Simulation summary

r2SCAN predicts that orthorhombic NaCoH$_{4}$ (space group Imma) has a relative mass loss Δm/m$_{0}$ on full H$_{2}$ removal of 4.69 %.